First-principles data

DFT-HSE06 predicts that SnGeSiO6(11-20) surface [No. 149] (7.2 Å film) has a distance between the film's outermost nuclei of 6.655 Å.

DFT-HSE06 predicts that the (001) surface of Rb2PdH2 [I4/mmm] (19.0 Å film) has a distance between the film's outermost nuclei of 16.39 Å and a shortest distance between two atoms of 1.695 Å.

DFT-HSE06 predicts that the (100) surface of BaMgBiH [P4/nmm] (7.1 Å film) has a distance between the film's outermost nuclei of 5.097 Å and a shortest distance between two atoms of 2.509 Å.

DFT-HSE06 gives RbKMgH4(100) surface [No. 107] (6.1 Å film) a distance between the film's outermost nuclei of 4.157 Å and a shortest distance between two atoms of 1.922 Å.

DFT-HSE06 gives the (100) surface of KPdH [Cmcm] (5.4 Å film) a distance between the film's outermost nuclei of 2.787 Å and a shortest distance between two atoms of 1.726 Å.

DFT-r2SCAN gives Y3Sn7(100) surface [No. 65] (6.5 Å film) a distance between the film's outermost nuclei of 4.802 Å and a shortest distance between two atoms of 2.853 Å.

DFT-HSE06 gives tetragonal sodium tetrahydridoborate(001) surface [No. 137] (11.6 Å film) (remark: doubtful: two programs disagree under PBEsol) a distance between the film's outermost nuclei of 10.30 Å.

DFT-PBEsol gives europium dihydride(010) surface [No. 62] (7.3 Å film) a distance between the film's outermost nuclei of 5.932 Å and a shortest distance between two atoms of 2.202 Å.

DFT-HSE06 predicts that the (11-20) surface of CsRbHCl [R3m] (6.8 Å film) has a distance between the film's outermost nuclei of 4.853 Å and a shortest distance between two atoms of 2.929 Å.

DFT-r2SCAN predicts that Hf4Rh3Zn(100) surface [No. 139] (6.9 Å film) (remark: doubtful: the cells may differ in a second way, such as a distortion that only some of them made, so their differences needn't come from the stated change) has a distance between the film's outermost nuclei of 5.494 Å.

DFT-HSE06 gives SrAsH(110) surface [No. 11] (9.5 Å film) a distance between the film's outermost nuclei of 8.722 Å and a shortest distance between two atoms of 1.540 Å.

DFT-HSE06 predicts that rubidium bisulfide(010) surface [No. 11] (5.0 Å film) has a distance between the film's outermost nuclei of 3.948 Å and a shortest distance between two atoms of 1.343 Å.